DFT results

## Cu3IrTa4 (space group #47), +2.25% uniaxial strain along [010], other dimensions held
HISS+SOC results
density of states within about 0.2 eV of the Fermi level: 0.621 states/eV per atom
energy relative to the unstrained cell: 6.087 meV/atom
uniaxial stress, positive in tension: 5.353 GPa

## Ni3Pt2Sn4 (space group #156)
AM05 results
density of states within about 0.2 eV of the Fermi level: 0.466 states/eV per atom

## Cu6TiY2 (space group #191)
DFT-HSE06 results
remark: doubtful
density of states within about 0.2 eV of the Fermi level: 0.736 states/eV per atom

## PtZn7 (space group #225)
WC results
density of states within about 0.2 eV of the Fermi level: 0.235 states/eV per atom

## CuAl2-type AgIn2
DFT-r2SCAN results
density of states within about 0.2 eV of the Fermi level: 0.388 states/eV per atom

## Co3Fe2Ni2Pt (space group #25)
r2SCAN+rVV10 results
density of states within about 0.2 eV of the Fermi level: 0.580 states/eV per atom
spin polarisation near the Fermi level: -51.12 %
largest spin moment on one atom: 3.125 μB

## Cs2CrClBr5 (space group I4mm), +2.4% biaxial strain in the (001) plane, other dimensions held
AM05 results
density of states within about 0.2 eV of the Fermi level: 1.103 states/eV per atom
spin polarisation near the Fermi level: 72.37 %
largest spin moment on one atom: 2.420 μB

## CoMoSi (space group #129)
revTPSS results
density of states within about 0.2 eV of the Fermi level: 0.586 states/eV per atom

## AgGa2LaMg (space group #119), on the lattice of MgLaAgSi2
TPSS results
density of states within about 0.2 eV of the Fermi level: 0.469 states/eV per atom

## PtAuSb2 (space group P-3m1)
DFT-HSE06 results
density of states within about 0.2 eV of the Fermi level: 0.320 states/eV per atom
mean Fermi velocity: 8.457 10⁵ m/s

## Pd2Ti (space group #139), +3% uniaxial strain along [100]
WC results
density of states within about 0.2 eV of the Fermi level: 0.605 states/eV per atom
mean Fermi velocity: 3.554 10⁵ m/s

## Co5NiPd4 (space group #156), +2% uniaxial strain along [1-100], other dimensions held
DFT-r2SCAN results
density of states within about 0.2 eV of the Fermi level: 0.857 states/eV per atom
spin polarisation near the Fermi level: -69.17 %
largest spin moment on one atom: 2.134 μB